{"compound": "K4SeS5", "space_group": "Cm", "method": "DFT (r2SCAN)", "remark": "without LO-TO splitting", "highest optical phonon frequency at Γ [1/cm]": 456}
{"compound": "Mg3Rh4V", "space_group": "R-3m", "method": "PET-MAD-S 1.6 (machine-learned potential)", "isotropic shear modulus μ (Hill approximation) [GPa]": 77.64, "Young's modulus E in the Hill approximation [GPa]": 196.8, "elastic modulus C11 [GPa]": 246.1, "elastic modulus C12 [GPa]": 93.32, "elastic modulus C13 [GPa]": 86.63, "elastic modulus C33 [GPa]": 245.9}
{"compound": "AgCaCuIn", "space_group": "F-43m", "method": "DFT (r2SCAN)", "density [g/cm3]": 6.784, "nearest-neighbor distance averaged over all atoms [Å]": 2.960, "unit-cell parameter a [Å]": 6.836, "average distance from the Cu site to its 8 nearest neighbors [Å]": 2.960}
{"compound": "BrCaCl5Li2Mg", "space_group": "P1", "method": "DFT (PBEsol)", "remark": "doubtful", "hole effective mass (harmonic mean over directions) [m_0]": 1.818}
{"compound": "Al6AsP2Sb3", "space_group": "P3m1", "system": "-3% (11-20) biaxial strain", "method": "hybrid DFT (HSE06)", "calculated band gap E_g [eV]": 0.50}
{"compound": "CaHf2O7Zr", "space_group": "C2", "system": "+2% biaxial (001) strain at constant perpendicular cell length", "method": "hybrid DFT (HSE06)", "calculated band gap E_g [eV]": 5.99}
{"compound": "NY2", "space_group": "R-3m", "method": "r²SCAN-L", "density of states within about 0.2 eV of the Fermi energy [states/eV per atom]": 0.929}
{"compound": "BiIn2Ni4SbTi4", "space_group": "I-4", "system": "-1% (001) biaxial strain", "method": "HSEsol", "calculated smallest direct gap [eV]": 0.573, "strain energy [meV per atom]": 2.918, "mean in-plane normal stress in the tension-positive convention [GPa]": -2.830}
{"compound": "Cd2Pt3", "space_group": "P-3m1", "method": "DFT (PBEsol)", "ΔE_f [eV atom⁻¹]": -0.15}
{"compound": "ordered Zr0.5Hf0.5N", "space_group": "Pmma", "method": "DFT (r2SCAN)", "volume per atom [Å3/atom]": 11.8}
{"compound": "CsHS", "space_group": "P21/m", "method": "DFT (PBEsol)", "calculated band gap E_g [eV]": 3.11}
{"compound": "Au5SbZr", "space_group": "P4/mmm", "method": "hybrid DFT (HSE06)", "ΔE_f [eV atom⁻¹]": -0.15}